{"compound": "C8NbSi7", "space_group": "P3m1", "method": "PBEsol", "ΔEf [eV atom⁻¹]": -0.16}
{"compound": "Mn2CrSnS6", "space_group": "R3", "method": "r²SCAN", "ΔEf [eV atom⁻¹]": -0.82}
{"compound": "MoNb6Ru", "space_group": "Pmmm", "method": "MACE-MPA-0 (machine-learned potential)", "ΔEf [eV atom⁻¹]": -0.15}
{"compound": "AlO8Ta2Y", "space_group": "P2", "method": "SevenNet-0 (machine-learned potential)", "ΔEf [eV atom⁻¹]": -3.06}